Calculated properties

Calculations on Al incorporated on the Zn sublattice in BaAuZn$_{2}$Si (space group No. 107) (1/10 substitution) with r2SCAN yield a substitution energy of -0.2 eV.